First-principles data

Compound  Space group  Theory  Electron effective mass m* [mₑ]  observed
Nb2O5  Pmmn  rev-vdW-DF2  0.62  Nb2O5 (phase not stated): electron mass = 3 m_e (density-of-states)